Computed values

[r²SCAN+rVV10] amorphous Zr54Hf38Ba8 oxynitride with 50% N (remark: a learned potential made the glass): Cahill-Pohl minimum thermal conductivity at room temperature = 0.92 W/m-K, high-temperature limit of the Cahill-Pohl minimum thermal conductivity = 1.0 W/m-K, longitudinal acoustic velocity = 5.21 km/s, transverse sound speed cT = 2.72 km/s
[r²SCAN+rVV10] amorphous Ge32Sb26Se14Te28 (remark: a learned potential made the glass): cv (harmonic, 500 K) = 0.242 J/g·K, cv (harmonic, 600 K) = 0.243 J/g·K
[r²SCAN+rVV10] amorphous Al0.7Si0.25Zr0.05O1.65 (remark: a learned potential made the glass): mean Born charge of Al = 2.78 e, mean Born charge of O = -1.79 e, mean Born charge of Si = 3.20 e, mean Born charge of Zr = 4.33 e
[r2SCAN] amorphous Mo36W64 (remark: a learned potential made the glass): density = 15.448 g/cm^3, mean coordination = 12.908, average bond length = 2.889 Å, energy of formation ΔEf = 0.407 eV per atom